RPBE//rev-vdW-DF2 run on reaction CH3C(CH2)C(CH3)CH3* → dmbd* + H* on Ru(10-11), dmbd: 2,3-dimethylbutadiene finished: reaction barrier measured from the adsorbed reactant = 0.36 eV
r2SCAN+rVV10//rev-vdW-DF2 run on reaction Ni(acac)* → Ni* + acac* on Al/Ni-terminated NiAl(110) precovered with 12.8 Al per nm², 0.94 nm² cell, acac: acetylacetonate (remark: the same calculation in rev-vdW-DF2 missed its lab check on clean surfaces' barriers; an adsorbed state may be short-lived) finished: reaction barrier measured from the adsorbed reactant = 0.11 eV
optB88-vdW//rev-vdW-DF2 run on the reaction H2O* → OH* + H* on Mo(111) (remark: the same calculation in rev-vdW-DF2 missed its lab check) finished: reaction barrier measured from the adsorbed reactant = 0.47 eV, transition-state energy referenced to the vapor-phase reactant = -0.30 eV
RPBE//rev-vdW-DF2 run on Al(CH₃)₂Cl₂(ads) → Al(CH₃)₂Cl(ads) + Cl(ads) on CoAl(110) with mixed Al/Co termination (remark: a bond is so stretched that an adsorbate may be little more than its pieces; a pose with a barely broken bond is lower) finished: reaction barrier measured from the adsorbed reactant = 0.20 eV
r2SCAN+rVV10//rev-vdW-DF2 run on elementary step *SiClN(C(CH₃)(NCH(CH₃)₂))(CH(CH₃)₂) → *iPr-amd + *SiCl on CoSi(100) (Co/Si-terminated), iPr-amd: N,N'-diisopropylacetamidinate (remark: the same calculation in rev-vdW-DF2 missed its lab check; the slab's lower magnetic state isn't used) finished: reaction barrier measured from the adsorbed reactant = 0.14 eV
RPBE//rev-vdW-DF2 run on SiFCH₃* → SiCH₃* + F* on the Si-terminated tetragonal MoSi₂(112) surface finished: reaction barrier measured from the adsorbed reactant = 0.69 eV
optB88-vdW//rev-vdW-DF2 run on the reaction CH3CH* → CH3C* + H* on Al-terminated Al3Ti(110) (remark: the same calculation in rev-vdW-DF2 missed its lab check) finished: reaction barrier measured from the adsorbed reactant = 0.52 eV
rev-vdW-DF2 run on the reaction SiIOC(CH3)(CHC(CH3)(O))* → SiOC(CH3)(CHC(CH3)(O))* + I* on Ru/Si-terminated CsCl-type RuSi(110) (remark: this method missed its lab check) finished: reaction barrier measured from the adsorbed reactant = 0.24 eV
rev-vdW-DF2 run on CH₂N* → CH₂* + N* step on the Si-terminated RhSi(011) slab (MnP prototype, axes b < a < c) (remark: this method missed its lab check) finished: reaction barrier measured from the adsorbed reactant = 1.98 eV
optB88-vdW//rev-vdW-DF2 run on the reaction SiCl3OC(CH3)(CHC(CH3)(O))* → acac* + SiCl3* on Si-terminated NiSi2(111), acac: acetylacetonate (remark: the same calculation in rev-vdW-DF2 missed its lab check; a lower, chelated state may have been missed; only an estimate, as no saddle converged) finished: reaction barrier measured from the adsorbed reactant = 1.21 eV
RPBE//rev-vdW-DF2 run on scission of surface-bound Al(CH₃)₂Cl into surface-bound Al(CH₃)Cl and CH₃ on Cu(111) finished: reaction barrier measured from the adsorbed reactant = 0.53 eV, transition-state energy referenced to the vapor-phase reactant = 0.53 eV
RPBE//rev-vdW-DF2 run on the reaction SiCl2I2* → SiCl2I* + I* on Si-terminated Mo3Si(110) (remark: the barrier may be too low, as DFT didn't follow the whole path; the saddle is mainly another motion than the bond's breaking) finished: reaction barrier measured from the adsorbed reactant = 0.17 eV, transition-state energy referenced to the vapor-phase reactant = -0.43 eV
RPBE//rev-vdW-DF2 run on scission of surface-bound Ir(CH₂CHCH₂)(CO)₂ into surface-bound Ir(CH₂CHCH₂)(CO) and CO on Ir(211) finished: reaction barrier measured from the adsorbed reactant = 0.03 eV
RPBE//rev-vdW-DF2 run on Al(N(CH₃)₂)Cl* → AlCl* + N(CH₃)₂* on the Al-terminated Al₃Ta(110) surface finished: reaction barrier measured from the adsorbed reactant = 1.07 eV
RPBE//rev-vdW-DF2 run on SiH₃N(CH₃)₂(a) → SiH₂N(CH₃)₂(a) + H(a) on the Si-terminated (111) face of CoSi₂ (remark: the saddle is mainly another motion than the bond's breaking) finished: reaction barrier measured from the adsorbed reactant = 0.50 eV, transition-state energy referenced to the vapor-phase reactant = 0.57 eV
rev-vdW-DF2 run on TiHF(ads) → TiF(ads) + H(ads) on TiN(100) with mixed N/Ti termination (remark: this method missed its lab check) finished: reaction barrier measured from the adsorbed reactant = 1.70 eV
rev-vdW-DF2 run on the reaction Mo(HBr)(NH)Br2* → Mo(NH)Br2* + HBr* on Mo/N-terminated β-Mo2N(001) (remark: this method missed its lab check; the saddle has no imaginary mode on a rigid slab) finished: reaction barrier measured from the adsorbed reactant = 0.17 eV
optB88-vdW//rev-vdW-DF2 run on reaction Ti(N(CH3)2)2Cl* → Ti(N(CH3)2)Cl* + N(CH3)2* on Si-terminated C49-TiSi2(021) (axes a < c < b) (remark: the same calculation in rev-vdW-DF2 missed its lab check) finished: reaction barrier measured from the adsorbed reactant = 0.10 eV
optB88-vdW//rev-vdW-DF2 run on cyclo[CCCHCHCH](ads) → CCHCHCHC(ads) on Rh(211) (remark: the same calculation in rev-vdW-DF2 missed its lab check) finished: reaction barrier measured from the adsorbed reactant = 0.48 eV
optB88-vdW//rev-vdW-DF2 run on *Al(C₂H₅)₃ → *Al(C₂H₅)₂ + *C₂H₅ on the Al-terminated (100) facet of RuAl (remark: the same calculation in rev-vdW-DF2 missed its lab check) finished: reaction barrier measured from the adsorbed reactant = 0.74 eV, transition-state energy referenced to the vapor-phase reactant = -0.95 eV
optB88-vdW//rev-vdW-DF2 run on the reaction CH3CCH2* → CH3CCH* + H* on Al-terminated γ-TiAl(110) (remark: the same calculation in rev-vdW-DF2 missed its lab check) finished: reaction barrier measured from the adsorbed reactant = 0.31 eV
r2SCAN+rVV10//rev-vdW-DF2 run on the reaction SiF2I* → SiF2* + I* on Ni/Si-terminated NiSi(111) (remark: the same calculation in rev-vdW-DF2 missed its lab check) finished: reaction barrier measured from the adsorbed reactant = 0.11 eV
rev-vdW-DF2 run on the reaction C2H5* → CH3CH* + H* on Si-terminated PtSi(011) (axes b < a < c) (remark: this method missed its lab check) finished: reaction barrier measured from the adsorbed reactant = 1.79 eV
optB88-vdW//rev-vdW-DF2 run on the reaction CH3NCH* → CH2NCH* + H* on Al/Ir-terminated IrAl(110) (remark: the same calculation in rev-vdW-DF2 missed its lab check) finished: reaction barrier measured from the adsorbed reactant = 1.07 eV
optB88-vdW//rev-vdW-DF2 run on (CH₃)₃CN(a) → CH₃C(CH₂)(CH₃)N(a) + H(a) on the Si-terminated (110) face of Mo₅Si₃ (remark: the same calculation in rev-vdW-DF2 missed its lab check; the barrier may be too low, as DFT didn't follow the whole path) finished: reaction barrier measured from the adsorbed reactant = 1.66 eV
r2SCAN+rVV10//rev-vdW-DF2 run on HCOOH(a) → CHOH(a) + O(a) on the Co(0001) facet (remark: the same calculation in rev-vdW-DF2 missed its lab check; the barrier may be far too high, as the path may not begin at the reactant's lowest pose) finished: reaction barrier measured from the adsorbed reactant = 0.75 eV, transition-state energy referenced to the vapor-phase reactant = -0.05 eV